tetragonal As1 Ga1 Mo1 (I4mm, #107), (110) plane strained biaxially by +1.6% / DFT (r2SCAN) / density of electronic states g(E) within roughly 0.2 eV on either side of the Fermi level 0.178 states/eV per atom / avg. Fermi velocity vF 3.704 10⁵ m/s
orthorhombic Mo2 Nb1 W1 (Cmm2, #35), -1.5% axial strain in the [100] direction / DFT (r2SCAN) / density of electronic states g(E) within roughly 0.2 eV on either side of the Fermi level 0.445 states/eV per atom / avg. Fermi velocity vF 7.298 10⁵ m/s